Calculated properties

[rev-vdW-DF2] reaction Pt(cyclo[CCHCHCHCH])* → Pt* + cyclo[CCHCHCHCH]* on Si-terminated PtSi(011) (axes b < a < c) (remark: the saddle has no imaginary mode on a rigid slab): Pt-C distance in the transition state (breaking bond) = 2.79 Å, net Bader charge on the adsorbate in the transition state = -1.88 e, zero-point correction to the forward barrier = -0.02 eV